Simulation summary

[LDA on PBEsol geometries] Al3Ta (space group I4/mmm, #139), randomly distributed Al vacancies, D022 structure, 6.2 per 100 lattice sites, or 8% of the Al sites: DOS at EF = 0.44 states/(eV atom)
[HSE06 on r2SCAN geometries] amorphous InGaZnO4 with a low mass density of 5.53 g cm⁻³, Zn atom (bonded to 5 O at 1.97 to 2.42 Å), defect-free, quenched sample 1 (remark: such values missed their lab check; a learned potential made the glass): ⁶⁷Zn quadrupole coupling constant (C_Q) = 16.5 MHz
[r2SCAN with HSE06 band edges] rhombohedral BaTiO3, C_Ti (remark: the carriers may be the host's own; a charge may not be stable; the host's gap is unsure; the carriers probably lie mostly on the host's atoms): trap level Et − Ev (4+/0) = 0.80 eV, trap depth Ec − Et (4+/0) = 3.16 eV
[B2GP-PLYP-D3(BJ)//ωB97X-D3(BJ)] gas-phase dissociative ionization e⁻ + W(OMe)4 → W(OMe)3⁺ + OCH3 + 2 e⁻ (remark: not checked against measurements): thermodynamic threshold energy at 0 K = 9.49 eV
[HISS] N on O's site in amorphous In-Zn oxide (In:Zn = 1:1), at an O site originally bonded to In at 2.08 Å, In at 2.09 Å, In at 2.26 Å, In at 2.33 Å (remark: a learned potential made the glass; not checked against measurements, and a related check on crystals missed; one site in one model; includes a lasting rearrangement of the glass): O-vacancy filling reaction energy vs. ½N2 (q_empty = +2, q_filled = -1, EF at CBM, favorable below zero) = 0.79 eV
[dielectric-dependent r2SCAN hybrid on r2SCAN geometries] SiC (space group P6_3mc, #186), C-site S impurity at the basal 30° Shockley partial dislocation with Si core, 4H polytype, Burgers vector 1/3⟨1-100⟩, line along ⟨11-20⟩, glide plane (0001), core structure: glide set, with its core atoms paired along the line, one defect per 12.3 Å of line (remark: the same calculation in r2SCAN missed its lab check in Si): segregation energy to the dislocation for charge state +2, sign chosen so that positive means attraction = 0.85 eV
[GGA-PBEsol] Al3Ni (space group Pnma, #62) (remark: not checked against measurements): unbound Schottky defect formation energy per f.u. = 5.82 eV, energy to form two complementary antisites, unbound and far apart = 2.66 eV, formation energy of an Al Frenkel pair (isolated vacancy and interstitial) = 4.00 eV, formation energy of an Ni Frenkel pair (isolated vacancy and interstitial) = 2.21 eV
[HISS] interstitial H near the interface of nitrided SiO2 on 4H-SiC(11-20), 1.5 Å into the amorphous SiO2 from interface 2, bonded to 1 N at charge +1, bonded to 1 Si at charge -1 (remark: one site in one model; its depth differs with its charge; the same calculation in HSE06 missed its lab check): Fermi level above the 4H-SiC VBM at which charge states +1 and -1 have equal formation energy = 2.86 eV
[PBEsol on r2SCAN+rVV10 geometries] rutile TiO2 with 2 Ga_Ti and 2 Li_i per 8-f.u. cell, lowest arrangement found, stress-free, space group C2, the ideal rutile cell's axes a ≤ b (remark: not checked against measurements; functionals give different forms of the rutile cell): average titanium Born charge along a = 4.84 e, average Born dynamical charge of Ti along b = 4.81 e, mean Z*cc(Ti) = 6.60 e, average gallium Born charge along a = 3.40 e, average Born dynamical charge of Ga along b = 3.19 e, mean Z*cc(Ga) = 4.05 e
[ωB97M-V/C-PCM//B3LYP-D4] Ge wet-etch step modeled by Ge-Ge cleavage of the Ge(GeH3)(OH)2-GeH3 cluster with H3PO4 in water, 3 further explicit waters, etchant at 1 mol/L, associative path (remark: this method missed its lab check; in ωB97M-V/SMD it lies below a neighboring minimum, so is no barrier from that side): Gibbs free energy of TS3 (2 H transfers) relative to the separated reactants at 25 °C = 125.1 kJ mol⁻¹
[ωB97M-V//ωB97X-D3(BJ)] gas-phase ion-pair formation e⁻ + AsH2Me → AsH2⁻ + CH3⁺ + e⁻ (remark: not checked against measurements): thermodynamic threshold energy at 0 K = 11.19 eV
[HSE06 on r2SCAN geometries] amorphous In-Ga-Zn oxide (In:Ga:Zn = 3:1:1), O atom (bonded to 2 In and 2 Zn; 3.17 Å from the defect) at an O vacancy (charge 0; the missing O was bonded to 4 In; nearest metals In at 1.9 Å, In at 2.0 Å, In at 2.6 Å, In at 2.6 Å and In at 3.6 Å) (remark: such values missed their lab check; a learned potential made the glass): electric quadrupole coupling constant C_Q of the O-17 nucleus = -2.87 MHz
[harmonic transition-state theory on r2SCAN+rVV10//rev-vdW-DF2] CH3N(CH2)CH3(ads) → CH3N(CH2)CH2(ads) + H(ads) on IrAl(110) with mixed Al/Ir termination (remark: the same calculation in rev-vdW-DF2 missed its lab check on barriers): log10 of the forward rate constant in s⁻¹ at 200 °C = 9.2, log10 of the forward rate constant in s⁻¹ at 300 °C = 9.8, log10 of the forward rate constant in s⁻¹ at 400 °C = 10.2, 300 °C reverse rate constant per site at unit coverages, log10(k/s⁻¹) = 3.4
[rev-vdW-DF2] *Nb(CH3O)3 → *Nb(CH3O)2 + *CH3O on the Si-terminated (10-12) facet of NbSi2 (remark: this method puts whole depositions too far uphill): reaction energy at infinite separation of the adsorbed species = -0.41 eV
[r²SCAN] vacancy-compensated Y-doped ZrO2 (monoclinic, P21/c) with 6.25% Y on cation sites and 1.56% vacancies on O sites, stress-free, one quasi-random Zr30Y2O63 cell (remark: not checked against measurements): ΔE vs. Pca2_1 = -42.3 meV per formula unit
[HSE06] interstitial oxygen near the interface between amorphous HfO2 and the underlying amorphous In3GaZn2O8, 5.9 Å into the amorphous HfO2 from interface 1, bonded to 2 Hf + 1 O at charge +2, bonded to 3 Hf at charge -2 (remark: one site in one model; a metastable level; the glass itself may hold the carrier; includes a wider rearrangement of the stack; the defect moves or rebonds away from this site; not converged with the cell's size; this method missed its lab check): thermodynamic transition level ε(+2/+1) relative to the valence band maximum of amorphous In3GaZn2O8 = 2.02 eV, E_CBM(a-In3GaZn2O8) − ε(+2/+1) = 0.24 eV, thermodynamic transition level ε(+2/+1) relative to the valence band maximum of amorphous HfO2 = 2.49 eV, E_CBM(a-HfO2) − ε(+2/+1) = 3.06 eV